We ran r2SCAN on Cs<sub>2</sub>Sr<sub>2</sub>SbAsO<sub>6</sub> [P-3, #147] and found that its ρ<sub>calc</sub> is 4.71 g cm⁻³, its ΔE vs. competing phases is -14 meV/atom and its cohesive energy per atom is 4.47 eV atom⁻¹.

When Li<sub>3</sub>SrNiBi<sub>5</sub> [P2<sub>1</sub>/m, #11] is calculated with r²SCAN+rVV10, the ρ<sub>calc</sub> is 8.02 g cm⁻³, the ΔE vs. competing phases is 47 meV/atom, the cohesive energy per atom is 2.86 eV atom⁻¹ and the DOS at the Fermi level is 0.46 per eV per atom.

When TiMoH<sub>2</sub>S<sub>2</sub> [Pmc2<sub>1</sub>, #26] is calculated with r²SCAN+rVV10, the ρ<sub>calc</sub> is 5.01 g cm⁻³, the ΔE vs. competing phases is 168 meV/atom, the cohesive energy per atom is 4.27 eV atom⁻¹ and the DOS at the Fermi level is 0.13 per eV per atom.

When Sc<sub>3</sub>ReOs<sub>2</sub>Ge<sub>2</sub>B [Amm2, #38] is calculated with r2SCAN, the ρ<sub>calc</sub> is 10.57 g cm⁻³, the ΔE vs. competing phases is 49 meV/atom, the cohesive energy per atom is 6.18 eV atom⁻¹ and the DOS at the Fermi level is 0.61 per eV per atom.